{"formula": "KNaSr₃Ir₈Si₈", "sg": "Cmmm, No. 65", "xc": "r2SCAN+rVV10", "ΔEf [eV atom⁻¹]": -0.81}
{"formula": "Sn₂(OH)Cl₂F₃", "sg": "P1, No. 1", "case": "scheme: MBD-FI, parts: layers", "xc": "HSE06 without dispersion (on r2SCAN+rVV10's structures)", "HSE06 exfoliation energy without dispersion correction [meV/Å^2]": 18.4}
{"formula": "Y₂Zn", "sg": "Pnma, No. 62", "case": "compare: mixture", "xc": "PBEsol against the same mixture relaxed again", "E(compound) − E(competing-phase mixture) in PBEsol [meV atom⁻¹]": -14}
{"formula": "GdHf₃Ti₈O₂₃Cl", "sg": "P1, No. 1", "xc": "HSE06", "theoretical lowest direct bandgap [eV]": 4.59}
{"formula": "BaMoO₄", "sg": "Ia3̄d, No. 230", "measured": "BaMoO4 (I41/a): formation enthalpy -1507.5 kJ/mol (298 K)", "xc": "r2SCAN+U+rVV10", "ΔEf [eV atom⁻¹]": -2.53}
{"formula": "ZnAl₂SnP₄", "sg": "I4̄, No. 82", "xc": "derived from HSE06, and from the study of doping limits (r2SCAN, against HSE06's band edges)", "energy difference between the n-type and p-type doping limits [eV]": 1.02}
{"formula": "ZrTaN₂", "sg": "R3̄m, No. 166", "xc": "r²SCAN", "average volume per atom [Å³/atom]": 11.3}
{"formula": "ScNb₃O₆", "sg": "P6₃22, No. 182", "xc": "r²SCAN", "net spin moment [μ_B/atom]": 0.00}